At the transition-state theory on rev-vdW-DF2//r²SCAN+rVV10 level, the reaction RuCpEt(CO)2 → Ru(C5H5)(CO)2* + Et* (RuCpEt(CO)2 = dicarbonyl(cyclopentadienyl)(ethyl)ruthenium) at a full inhibitor layer of bis(dimethylamino)dimethylsilane (bound by SiMe2(NMe2)2 → SiC4H12N* + C2H6N*; 1.1 per nm²), less one molecule per cell, on TiN (100), bare (supercell area 1.78 nm², p<sub>gas</sub> = 10 Pa) (remark: not checked against measurements; its electronic state is in doubt; the product can fall back, so it assumes a further step that takes 1 s; with estimated vibrations) shows a log10 of the site-normalised net rate (s⁻¹) at 150 °C, parallel reactions not considered of 0.3, a log10 of the site-normalised net rate (s⁻¹) at 250 °C, parallel reactions not considered of -0.7 and a log10 of the site-normalised net rate (s⁻¹) at 350 °C, parallel reactions not considered of -2.8. According to rev-vdW-DF2//r²SCAN+rVV10, the reaction [C8H17O3P]* + HfCl4 → Cl* + [C8H17O3P]HfCl3* at a full inhibitor layer of octylphosphonic acid (bound by OctPO3H2 + OH* → PC8H17O3* + H* + H2O; 5.0 per nm²) on a-HfO<sub>2</sub> with a surface OH coverage of 6.7 per nm² (surface cell area 1.19 nm²) (remark: not checked against measurements; one patch of a glass that a learned potential made; the reference layer relaxed to a lower form; the top may be a constrained point on the way into the layer) has a TS energy relative to separated reactants of 1.77 eV and a ΔE‡ (from the adsorbed state) of 2.09 eV. According to optB88-vdW//r²SCAN+rVV10, tetrakis(dimethylamido)hafnium adsorbed on a full inhibitor layer of octylphosphonic acid (bound by OctPO3H2 → PC8H18O3* + ½ H2; 5.4 per nm²), less one molecule per cell, on bare Cu(111) (1.48 nm² cell) (remark: not checked against measurements; the reference layer relaxed to a lower form) has a molecular ΔE<sub>ads</sub> (negative for binding) of -0.71 eV. At the transition-state theory on ωB97M-V//r²SCAN+rVV10 level, the reaction MoOCl4 → MoOCl4* (with its Mo=O added across a bond of the surface's Si, which opens) on amorphous SiO2 with 4.1 F per nm² (1.45 nm² cell, gas at 10 Pa) (remark: r2SCAN+rVV10 missed its lab check on sticking probabilities; a higher saddle may lie on the way; one patch of a glass that a learned potential made; the slab has a lower form; with estimated vibrations) shows a lg(k/s⁻¹) for the reaction starting from the adsorbed state, 250 °C of -4.6. According to rev-vdW-DF2//r²SCAN+rVV10, the reaction MoO2(acac)2 → MoO(acac)2* + O* (MoO2(acac)2 = bis(acetylacetonato)dioxomolybdenum) at a full inhibitor layer of aniline (bound by aniline → C6H6N* + ½ H2; 2.7 per nm²) on clean (110) surface of tungsten (surface cell area 1.48 nm²) (remark: not checked against measurements; a higher saddle may lie on the way; from a constrained structure, not a true saddle) has a TS energy relative to separated reactants of -1.73 eV, a ΔE‡ (from the adsorbed state) of 0.55 eV and a change in transition-state energy on inhibition, inhibited minus uninhibited, most favourable site on each surface of 3.77 eV. According to rev-vdW-DF2//r²SCAN+rVV10, the reaction Hf(NMe2)4 → Hf(NMe2)3* + NMe2* (Hf(NMe2)4 = tetrakis(dimethylamido)hafnium) at a full inhibitor layer of pentanenitrile (bound by BuCN → C5H8N* + ½ H2; 2.5 per nm²) on bare Ru(0001) (1.57 nm² cell) (remark: not checked against measurements; an unconfirmed saddle; the inhibitors move aside, over an unknown barrier) has a TS energy relative to separated reactants of 0.88 eV, a ΔE‡ (from the adsorbed state) of 1.57 eV and a change in transition-state energy on inhibition, inhibited minus uninhibited, most favourable site on each surface of 3.44 eV.